When the gas-phase dissociative ionization e⁻ + SnMe3(NHtBu) → SnMe3⁺ + NHtBu + 2 e⁻ is calculated with r2SCAN-D4//ωB97X-D3(BJ) (remark: not checked against measurements), the thermodynamic threshold (T = 0 K) is 9.18 eV.
When an O atom (bonded to 1 In, 1 Ga and 2 Zn; 2.84 Å from the defect) at an O vacancy (charge +2; the missing O was bonded to 1 In, 1 Ga and 2 Zn; nearest metals Zn at 2.4 Å, In at 2.5 Å, Zn at 2.7 Å, Zn at 2.9 Å and Ga at 3.0 Å) in a-InGaZnO (In:Ga:Zn = 1:1:2) is calculated with HSE06 on r2SCAN geometries (remark: such values missed their lab check; a learned potential made the glass; includes a lasting rearrangement of the glass; the sign means little, as η is near 1), the electric quadrupole coupling constant C_Q of the O-17 nucleus is 3.65 MHz.
We ran ωB97M-V without VV10//ωB97X-D3(BJ) on gaseous WCpH (name: (cyclopentadienyl)hydridotungsten) and found that its molecular dipole moment is 1.94 D.
When initially bare bixbyite Y2O3(111), after adsorbing 6.2 HCl per nm² (1.94 nm² cell) is calculated with r2SCAN+rVV10 (remark: a rebuilt layer, which a real surface needn't reach; from a provisional projection), the pre-modification mean ICOHP of the back bonds to Y that survive, at surface O that becomes bonded to 1 added H is -4.45 eV and the mean ICOHP of the intact O–Y back bonds after modification, for surface O bonded to 1 added H is -2.86 eV.
We ran HSE06-D3(BJ)//r2SCAN+rVV10 on the etch step (*N)2SiF2 + HF(g) + NH3(g) → (*N)SiF3 + *NH + NH3(g) (HF breaking the Si-N back bond, with NH3 as the proton's relay; once the site has reacted with 1 HF; the site also has a dative bond to *NH2) on β-Si3N4(0001) with OH and NH coverages of 6.0 and 6.0 nm⁻² (1.50 nm² surface cell) (remark: not checked against measurements; a better way to the gas may need less; the surface is metastable, as it has a lower form) and found that its desorption energy of the gas-phase product is 0.62 eV.
When cyclo[C(CHCH2)CCCHCH](ads) on NiSi2(111), Si-terminated is calculated with rev-vdW-DF2, the nearest-neighbour C_ads–Si_surf distance is 1.88 angstrom, the nearest-neighbour C_ads–Ni_surf distance is 2.24 angstrom and the longest intra-adsorbate C-C bond length is 1.48 angstrom.
We ran binary-encounter-Bethe (BEB) theory on Hartree-Fock orbitals with an ωB97M-V threshold on gaseous TiClBr (name: bromochlorotitanium) (remark: not checked against measurements; Hartree-Fock's electronic state may differ from DFT's) and found that its maximum total electron-impact ionization cross section is 10.7 Å² and its electron energy at the ionization cross section maximum is 66 eV.
When a zero-bias junction of w-Al0.67Sc0.33N(0001) with Ti-terminated TiN(111) on both sides (16 cation layers, ordered alloy whose minority cations form zigzag chains, rocksalt TiN pseudomorphic to the film, single ferroelectric domain, abrupt junctions) is calculated with HSE06 band edges on the r2SCAN+rVV10 line-up (remark: this method missed its lab check; the electrode is strained by up to 5.6%), the φBn at the interface where P points from the electrode into the film is 0.98 eV, the Φn (P pointing toward the interface) is 2.10 eV, the depth of the valence-band maximum below the electrode Fermi level (P away from the interface) is 3.28 eV and the hole barrier height for polarization directed toward the interface is 2.16 eV.
We ran RPBE//r2SCAN+rVV10 on the reaction SnH4(g) → SnH3* + H* (dissociative adsorption) at two bonded surface atoms (bare Si and bare Si) on otherwise H-covered Si(110) (1.25 nm² cell) (remark: not checked against measurements) and found that its precursor-state adsorption energy before reaction (negative = bound) is -0.02 eV and its reaction energy ΔE, separated reactants → product is -1.94 eV.
When layered hexagonal phase of Al0.67Sc0.33N with a gallium cation fraction of 16.7%, constrained to stay flat (0% biaxial strain relative to the wurtzite phase's (0001) plane, one Al24Sc16Ga8N48 SQS cell) is calculated with PBEsol (remark: not checked against measurements), the unit-cell parameter a is 3.273 angstrom and the c-axis lattice constant is 4.553 angstrom.
When the gas-phase dissociative electron attachment e⁻ + Si(CH2tBu)(OMe)3 → Si(CH2tBu)(OMe)2 + OCH3⁻ is calculated with PBE0-D3(BJ)//ωB97X-D3(BJ) (remark: not checked against measurements), the thermodynamic threshold (T = 0 K) is 3.56 eV.
When B trapped at a vacancy of Ti in TiN (Fm-3m) (B next to 3 N) is calculated with r2SCAN, the shortest B-N interatomic distance is 1.50 angstrom and the B offset from the closest perfect-lattice Ti position (a vacancy) is 0.94 angstrom.
We ran r2SCAN-D4//ωB97X-D3(BJ) on the pre-reaction complex of the gas-phase ligand exchange CuI + Si2H6 → CuH + SiH3SiH2I (multiplicity = 1) (remark: not checked against measurements) and found that its ΔH(298 K) relative to separated reactants is -124.5 kJ/mol.
We ran scalar-relativistic CCSD(T) on the isolated neutral He–Os diatomic system (lowest electronic state found, relative to the separated-atom limit) (remark: not checked against measurements) and found that its potential energy of interaction with the atoms 0.1 Å apart is 9337.1 eV, its potential energy of interaction with the atoms 0.125 Å apart is 6375.0 eV, its potential energy of interaction with the atoms 0.15 Å apart is 4547.5 eV, its potential energy of interaction with the atoms 0.2 Å apart is 2515.5 eV, its potential energy of interaction with the atoms 0.25 Å apart is 1528.3 eV and its potential energy of interaction with the atoms 0.3 Å apart is 1000.2 eV.
When a top Mg atom (originally bonded to 5 Cl) carrying 1 NH2 (the surface has 1 Cl fewer) on MgCl2 surface with (10-14) orientation (1.56 nm² surface cell) is calculated with r2SCAN+rVV10, the atomic charge of Mg from Bader analysis is 1.73 e, the total Bader charge of the ligands is -0.82 e, the outward relaxation of the Mg atom is -0.04 angstrom, the shortest bond distance from the Mg atom to the surface is 2.41 angstrom and the Nb(Mg–surface), remaining is 4.
When a surface O atom (bonded to 3 Ru, and to Ru of the adsorbate; 0.2 Å above the adsorbate-free surface's top heavy atom) beside the adsorbed product of the step RuCp2 → Ru(C5H5)* + C5H5* on (2×2)-O/Ru(0001) (0.25 ML, hcp hollow) (coverage = 0.99/nm2) is calculated with PBEsol ΔSCF on r2SCAN+rVV10 geometries (remark: its lab check passed, but had no case like this; the product may have lower forms), the oxygen 1s electron binding energy below the Fermi level after calibration against a single experimental peak is 531.26 eV.